Calculated properties

With AM05, we obtain for rhombohedral SrPdH$_2$ (space group R$\bar{3}$m) (in the BaPdH$_2$ lattice) a calculated min. direct gap of 1.159 eV.
Calculations on ScMnNiPt (space group F-43m) with hybrid DFT (HSE06) (remark: without LO-TO splitting) yield a highest-frequency Γ mode without LO–TO splitting of 255 cm⁻¹.
With DFT (PBEsol), we obtain for orthorhombic CsRbLi$_2$Zn$_2$O$_4$ (space group C222) (uniaxially strained by +1% along [001]) a lowest q = 0 optical phonon frequency ν$_{opt}$ (minus sign if imaginary) of 44.03 cm⁻¹, an average high-frequency dielectric constant of 3.778 and an orientationally averaged refractive index in the long-wavelength limit of 1.944.
With DFT (PBEsol), we obtain for In3Ga2P4As (space group Imm2) an E$_{form}$ of -0.25 eV atom⁻¹.
With SOGGA, we obtain for Co2Ir2Sb4TeSe3 (space group P1) an E$_{form}$ of -0.41 eV atom⁻¹.
Calculations on monoclinic Pt$_3$TeS$_5$ (space group Cm) with r²SCAN+D3(BJ) yield a lowest q = 0 optical phonon frequency ν$_{opt}$ (minus sign if imaginary) of 57.45 cm⁻¹.
Calculations on LiZrAsO5 (space group C2/c) with DFT (PBEsol) yield a mean atomic volume of 13.4 A^3/atom.
With DFT (r2SCAN), we obtain for monoclinic CaCdZnS$_3$ (space group Cm) a mass per unit volume of 3.485 g/cm3, a mean NN distance of 2.437 Å, a unit-cell edge length a of 13.77 Å, a lattice parameter b of 4.089 Å, a lattice constant c of 5.874 Å and a β (conventional cell) of 115.1 deg.